Simulation summary

amorphous Mo$_{67}$Nb$_{33}$ / r²SCAN (remark: a learned potential made the glass) / Young's modulus (Y): 110.949 GPa
amorphous Fe$_{74}$W$_{10}$B$_{16}$ / r²SCAN (remark: a learned potential made the glass) / Young's modulus (Y): 152.594 GPa
amorphous Fe62P23Si15 / r²SCAN (remark: a learned potential made the glass) / Young's modulus (Y): 144.328 GPa
amorphous Zr$_{45}$Ti$_{20}$Mo$_6$Si$_{29}$ / r²SCAN (remark: a learned potential made the glass; the density missed its lab check) / Young's modulus (Y): 116.949 GPa / mean coordination by solid-angle shells: 11.927 / mean bond length by solid-angle shells: 2.991 Å
amorphous W$_{70}$Mo$_{30}$ / r²SCAN (remark: a learned potential made the glass) / Young's modulus (Y): 190.534 GPa
amorphous Fe$_{82}$P$_{18}$ / r²SCAN (remark: a learned potential made the glass; the density missed its lab check) / Young's modulus (Y): 125.450 GPa
monoclinic Zr$_2$Fe$_7$ [C2/m, #12] / r²SCAN / Young's modulus (Y): 165 GPa
amorphous Zr$_{68}$Si$_{32}$ / r²SCAN (remark: a learned potential made the glass) / Young's modulus (Y): 113.272 GPa
amorphous Zr67W21Si12 / r²SCAN (remark: a learned potential made the glass) / Young's modulus (Y): 79.888 GPa
amorphous Fe$_{59}$Ta$_6$B$_{35}$ / r²SCAN (remark: a learned potential made the glass; the density missed its lab check) / Young's modulus (Y): 207.311 GPa / mean coordination by solid-angle shells: 11.710 / mean bond length by solid-angle shells: 2.405 Å
amorphous Ti$_{59}$Zn$_{41}$ / r²SCAN (remark: a learned potential made the glass) / Young's modulus (Y): 91.060 GPa
amorphous Cu58Mo42 / r²SCAN (remark: a learned potential made the glass) / Young's modulus (Y): 107.734 GPa
amorphous Zr$_{77}$Ni$_9$Ta$_6$P$_8$ / r²SCAN (remark: a learned potential made the glass) / Young's modulus (Y): 73.533 GPa
amorphous Fe69Ta16C10B5 / r²SCAN (remark: a learned potential made the glass; the density missed its lab check) / Young's modulus (Y): 156.368 GPa / mean coordination by solid-angle shells: 11.950 / mean bond length by solid-angle shells: 2.577 Å
amorphous Fe73B20Ni7 / r²SCAN (remark: a learned potential made the glass) / Young's modulus (Y): 149.162 GPa
amorphous Mo59Ta29Ni12 / r²SCAN (remark: a learned potential made the glass; the density missed its lab check) / Young's modulus (Y): 130.763 GPa